r2SCAN+rVV10 gives Cl3 I1 La4 O4 (P4mm) an avg. Bader vol. (La) of 19.3 Å^3, an avg. Bader vol. (O) of 12.9 Å^3, an avg. Bader vol. (I) of 41.5 Å^3 and an avg. Bader vol. (Cl) of 27.3 Å^3. r2SCAN+rVV10 gives Cs1 Li1 Sn1 Te2 (C2/m) an avg. Bader vol. (Cs) of 41.5 Å^3, an avg. Bader vol. (Li) of 3.9 Å^3, an avg. Bader vol. (Sn) of 35.8 Å^3 and an avg. Bader vol. (Te) of 53.6 Å^3. r2SCAN+rVV10 predicts that Au1 K2 O1 Tl1 (P2_1/m) has an avg. Bader vol. (K) of 22.3 Å^3, an avg. Bader vol. (Au) of 46.1 Å^3, an avg. Bader vol. (Tl) of 27.3 Å^3 and an avg. Bader vol. (O) of 19.8 Å^3. r²SCAN predicts that Ag1 Hf4 S8 (F-43m) has an avg. Bader vol. (Ag) of 21.3 Å^3, an avg. Bader vol. (Hf) of 12.5 Å^3 and an avg. Bader vol. (S) of 27.6 Å^3.